First-principles data

1. monoclinic HfO2 (space group P21/c), N on O's site next to Nb on Hf's site, charge +1, spin 1/2, on the O site with 3 Hf at a mean 2.08 Å, about C1 symmetry, nucleus: Hf with 6 O at 2.04 to 2.24 Å and 1 N at 2.17 Å, 2.17 Å from the atom with the most spin: r2SCAN on HSE06 geometries (remark: this charge is never the stable one) integrated spin magnetization in the atom's Voronoi volume 0.000 electrons
2. 4H-silicon carbide, scandium dopant on a silicon site neighboring a beryllium dopant on a silicon site, 4H polytype, charge -2, spin 1/2, on the hexagonal site of Si and the quasi-cubic site of Si, about Cs symmetry, nucleus: Si with 4 C at 1.83 to 1.90 Å, 1.83 Å from the atom with the most spin, mean of 2 alike: HSE06 integrated spin magnetization in the atom's Voronoi volume 0.005 electrons, s-orbital spin population in the atom's PAW sphere -0.004 electrons, local p-channel spin population (PAW-sphere projection) -0.009 electrons, integrated d spin density inside the atomic PAW sphere 0.011 electrons
3. InP (indium(III) phosphide), vacant phosphorus site neighboring a carbon dopant on a phosphorus site, charge +1, spin 1/2, about Cs symmetry, nucleus: In with 3 P at 2.53 to 2.54 Å, with the most spin: PBEsol on HSE06 geometries (remark: this charge is never the stable one) integrated spin magnetization in the atom's Voronoi volume 0.248 electrons
4. GaP (gallium(III) phosphide), vacant phosphorus site neighboring a silicon dopant on a gallium site, charge -1, spin 1/2, about C1 symmetry, nucleus: Ga with 4 P at 2.35 to 2.37 Å, 4.0 Å from the atom with the most spin: DD-PBE0 on HSE06 geometries (remark: a lower, rearranged state exists) integrated spin magnetization in the atom's Voronoi volume 0.024 electrons
5. hexagonal lanthana, vacant oxygen site neighboring an aluminum dopant on a lanthanum site, charge -1, spin 1/2, on the O site with 4 La at a mean 2.39 Å, about Cs symmetry, nucleus: La with 7 O at 2.33 to 2.73 Å, 3.85 Å from the atom with the most spin, mean of 2 alike: HSE06 integrated spin magnetization in the atom's Voronoi volume 0.005 electrons, integrated d spin density inside the atomic PAW sphere 0.003 electrons, f component of the site's PAW-sphere spin magnetisation 0.002 electrons
6. Ge (germanium), substitutional iron, at the measured lattice, charge -2, spin 2, about D2d symmetry, nucleus: Ge with 1 Fe at 2.40 Å and 3 Ge at 2.44 to 2.45 Å, 2.4 Å from the atom with the most spin, mean of 4 alike: HSE06 integrated spin magnetization in the atom's Voronoi volume 0.004 electrons, local p-channel spin population (PAW-sphere projection) -0.024 electrons, integrated d spin density inside the atomic PAW sphere 0.006 electrons
7. monoclinic zirconium dioxide, titanium dopant on a zirconium site neighboring a silicon dopant on a zirconium site, charge +1, spin 1/2, about C1 symmetry, nucleus: Ti with 6 O at 1.81 to 2.29 Å, part of the defect, 4.85 Å from the atom with the most spin: DD-PBE0 on HSE06 geometries (remark: a lower, rearranged state exists) integrated spin magnetization in the atom's Voronoi volume 0.000 electrons
8. AlN (aluminum nitride), tungsten dopant on an aluminum site, charge -1, spin 2, about Cs symmetry, nucleus: N with 3 Al at 1.83 to 1.86 Å and 1 W at 2.16 Å, 2.16 Å from the atom with the most spin, mean of 2 alike: r2SCAN on HSE06 geometries (remark: sensitive to the k-mesh) integrated spin magnetization in the atom's Voronoi volume 0.165 electrons